1. RbAuO (rubidium gold oxide) (I4/mmm, No. 139), fluorine dopant on an oxygen site (FO), doped with 8.33% fluorine: PBEsol M_tot per cell 1 Bohr magnetons, maximum local spin moment 0.144 Bohr magnetons